Computed values

| Crystal | Space group | System | Functional | Remark | Result |
|---|---|---|---|---|---|
| B2NP(100) slab | P-4m2 | 4.3 Å thick film | TPSS | doubtful: it includes the strain energy of another functional's geometry | γ_surf 1.64 J/m^2 |
| Ti2TeSe6 | - | Po_{Te} defect in a sheet, sublattice concentration 1/5 | HSE06 hybrid DFT | - | IP 5.88 eV |
| Sc10Ga3Bi3 | P-62m | neutral Bi vacancy, 32-atom cell | r2SCAN meta-GGA | - | mean outward relaxation of the nearest neighbours around the defect -0.075 Å; maximum host-atom displacement Δr_max 0.135 Å |
| In2Si2O7 | C2/m | Mn substituting for In, 1 in 6 | HSEsol | - | calculated widest gap in the density of states around EF 3.177 eV; calculated energy gap between occupied and unoccupied states 3.177 eV; net spin magnetic moment per cell 4 μ_B; maximum local spin moment 3.540 μ_B |